DFT results

We ran HSE06+D3(BJ) on zirconium titanium telluride (Zr₃TiTe₁₂) [Cm] (remark: doubtful: it includes the strain energy of another functional's geometry) and found that its ZrTe₃–TiTe₃ mixing energy (P21/m endmembers as reference) is 6.067 meV per atom.

When zirconium titanium telluride (ZrTi₃Te₁₂) [Cm] is calculated with r2SCAN (remark: doubtful: it includes the strain energy of another functional's geometry), the ZrTe₃–TiTe₃ mixing energy (P21/m endmembers as reference) is 6.378 meV per atom.